A (110) slab of orthorhombic tin monosulfide (Pnma, No. 62) (slab thickness = 5.7 Å) was studied in MS2, where its electron affinity χ equals 4.48 eV. Experiment gives SnS (Pnma) an electron affinity of 3.65 eV (single crystal, 300 K, XPS and IPES).